First-principles data

HSE06 on r2SCAN geometries predicts that a single interstitial Zn atom in a-SiO2 (total charge +2, EF halfway between the band edges, sample mean over cells with the metal at each cell's lowest-energy site) (remark: not checked against measurements; a learned potential made the glass) has a solution energy (against a free Zn atom) of 1.14 eV.